We ran RPBE on r2SCAN+rVV10 geometries on single K adatom on a free-standing h-BN monolayer containing a single B vacancy (remark: not checked against measurements) and found that its barrier to pass through the sheet from where it lands is 5.44 eV.